First-principles data

According to transition-state theory on optB88-vdW//r2SCAN+rVV10 (no better than guessing on published processes), the initial uptake of MoCl5 after the inhibitor pyridine (100 Pa; a full layer wherever it stays) on clean Mo(110) vs. amorphous Ta₂O₅ with 4.7 OH/nm² (precursor at 10 Pa) (remark: r2SCAN+rVV10 missed its lab check on sticking probabilities; first steps on ideal surfaces, not a film's selectivity; one patch of a glass that a learned potential made; the slab has a lower form; this approach missed its lab check on selectivity; uptake on Mo(110) may be too high; uptake on Ta2O5 may be too high) has a base-10 logarithm of the uptake rate on Mo(110) relative to Ta₂O₅ at 250 °C of 0.0.